[DFT (r2SCAN)] interface between Zr and a-HfO2 (remark: a learned potential made the glass): vacuum work function of the electrode cleaved from the insulator = 3.402 eV, unrelaxed work of separation = 3.757 J m⁻²
[r²SCAN+rVV10] cubic SrTiO3(110)/tetragonal CuInS2(110) interface: ideal work of separation = 1.15 J m⁻², shortest film–substrate distance = 2.23 Å, interface dipole Δ = -0.93 eV